Computed values

HSE06 on r2SCAN+rVV10 geometries run on polar orthorhombic (Pca21) Hf0.5Zr0.5O2 with Bi on 18.8% of the cation sites and compensating vacancies on 4.69% of the O sites, stress-free, one quasi-random Hf13Zr13Bi6O61 cell, lowest unconstrained path found for polarization reversal in 32 formula units (remark: not checked against measurements) finished: polarisation switching barrier = 40.5 meV per formula unit
PBEsol run on wurtzite GaN doped with 33.3% Y on the cation sites, zero pressure, single Ga₃₂Y₁₆N₄₈ SQS realization, lowest switching path found with all atoms free to move independently, 48 f.u. (remark: not checked against measurements) finished: polarisation switching barrier = 51.1 meV per formula unit
LDA run on wurtzite AlN doped with 8.33% Lu on the cation sites, ε = +3% (biaxial), (0001) film, Al₄₄Lu₄N₄₈ SQS supercell, collective wurtzite-to-wurtzite inversion via the layered-hexagonal geometry (remark: not checked against measurements) finished: polarisation switching barrier = 160.9 meV per formula unit, relative energy of the reversed state (initial state = 0, dopants not redistributed) = 0.2 meV per formula unit, switched charge density along c divided by two (P_s) = 112.4 μC cm⁻²
HSE06 on r2SCAN+rVV10 geometries run on wurtzite GaN doped with 16.7% Y on the cation sites, (0001) film, in-plane biaxial strain 0%, a single quasi-random Ga₄₀Y₈N₄₈ configuration, best (lowest) unconstrained path found for reversing P in 48 f.u. (remark: not checked against measurements) finished: polarisation switching barrier = 87.5 meV per formula unit
r2SCAN run on polar orthorhombic (Pca21) ZrO2 with Ca on 3.12% of the cation sites and compensating vacancies on 1.56% of the O sites, (001) film at -3% biaxial strain, one quasi-random Zr31CaO63 cell, uniform polarization reversal with the polar and spacer layers swapping roles (remark: not checked against measurements) finished: polarisation switching barrier = 48.7 meV per formula unit, relative energy of the reversed state (initial state = 0, dopants not redistributed) = 26.1 meV per formula unit, switched charge density along c divided by two (P_s) = 56.9 μC cm⁻²
LDA run on Pca2₁ HfO₂ with an uncompensated oxygen-vacancy concentration of 1.56% of the O sublattice, (111) film at 0% biaxial strain, Hf32O63 cell, uniform polarization reversal with the polar and spacer layers swapping roles (remark: not checked against measurements; another path to the same state is lower) finished: polarisation switching barrier = 119.5 meV per formula unit
r2SCAN+rVV10 run on Pca2₁ Hf₀.₅Zr₀.₅O₂ with an uncompensated oxygen-vacancy concentration of 3.12% of the O sublattice, zero external stress, single Hf₁₆Zr₁₆O₆₂ SQS cell, concerted ferroelectric switching by O migration across the cation layers via Pbcm (remark: not checked against measurements) finished: polarisation switching barrier = 127.4 meV per formula unit, relative energy of the reversed state (initial state = 0, dopants not redistributed) = 0.9 meV per formula unit, switched charge density along c divided by two (P_s) = 65.5 μC cm⁻²
LDA run on wurtzite GaN doped with 16.7% Sc on the cation sites, ε = -2% (biaxial), (0001) film, Ga₄₀Sc₈N₄₈ SQS supercell, collective wurtzite-to-wurtzite inversion via the layered-hexagonal geometry (remark: not checked against measurements) finished: polarisation switching barrier = 565.8 meV per formula unit, relative energy of the reversed state (initial state = 0, dopants not redistributed) = 0.5 meV per formula unit
HSE06 on r2SCAN+rVV10 geometries run on wurtzite AlN doped with 33.3% Gd on the cation sites, (0001) film, in-plane biaxial strain +2%, a single quasi-random Al₃₂Gd₁₆N₄₈ configuration, best (lowest) unconstrained path found for reversing P in 48 f.u. (remark: not checked against measurements) finished: polarisation switching barrier = 23.0 meV per formula unit
r2SCAN+rVV10 run on Pca2₁ ZrO₂ with 6.25% La on cation sites and compensating vacancies on 1.56% of O sites, dopants filling adjacent cation planes perpendicular to the b axis in turn, stress-free Zr₃₀La₂O₆₃ supercell, uniform polarization switching through the Pbcm phase, oxygen passing through the cation planes (remark: not checked against measurements) finished: polarisation switching barrier = 131.5 meV per formula unit, relative energy of the reversed state (initial state = 0, dopants not redistributed) = -0.1 meV per formula unit, switched charge density along c divided by two (P_s) = 65.8 μC cm⁻²
HSE06 on r2SCAN+rVV10 geometries run on wurtzite GaN in which Zn replaces 6.25% of the cations and 2.08% of the N sites are left vacant for charge compensation, zero pressure, single Ga₄₅Zn₃N₄₇ SQS realization, lowest switching path found with all atoms free to move independently, 48 f.u. (remark: not checked against measurements) finished: polarisation switching barrier = 99.8 meV per formula unit
PBEsol run on Pca2₁ HfO₂ with 3.12% V on cation sites and 1.56% N on anion sites, stress-free, one SQS (Hf₃₁VO₆₃N), homogeneous switching, polar layers become spacers and spacers become polar (remark: not checked against measurements) finished: polarisation switching barrier = 76.4 meV per formula unit, relative energy of the reversed state (initial state = 0, dopants not redistributed) = 8.8 meV per formula unit, switched charge density along c divided by two (P_s) = 52.0 μC cm⁻²